With PET-OMat-S (machine-learned potential), we obtain for Ga5InRh4Ru2 in I4/mmm an isotropic shear modulus μ (Hill approximation) of 71.24 GPa, an E_VRH of 188.4 GPa, a highest Γ-point phonon frequency of the simulation cell of 234.4 1/cm, a formation energy referenced to the P4/mmm phases of RuRh2Ga3 and RuRh2In3 of 19.58 meV atom⁻¹, a Poisson's ratio (Hill) of 0.322 and a longitudinal wave velocity of the polycrystalline aggregate of 5.134 km s⁻¹. Calculations on SnPb4Se2Te3 in R3m with GFN1-xTB (tight binding) yield an isotropic shear modulus μ (Hill approximation) of 50.60 GPa, an E_VRH of 129.6 GPa, a C11 of 167.3 GPa, a C12 of 40.62 GPa, a C13 of 87.14 GPa and a C33 of 122.8 GPa. Calculations on TaNb2Sb3 in Imm2 with SevenNet-l3i5+D3(BJ) (machine-learned potential) yield an isotropic shear modulus μ (Hill approximation) of 26.22 GPa, an E_VRH of 73.56 GPa, a Poisson's ratio (Hill) of 0.403, a longitudinal wave velocity of the polycrystalline aggregate of 4.034 km s⁻¹, a transverse elastic wave velocity in the polycrystal of 1.627 km s⁻¹ and a Debye characteristic temperature from elastic data of 200.6 K. Calculations on GaAl2BAs4 in R3m with PBEsol yield an isotropic shear modulus μ (Hill approximation) of 44.59 GPa, an E_VRH of 112.6 GPa, a C11 of 137.4 GPa, a C12 of 48.68 GPa and a C13 of 41.45 GPa.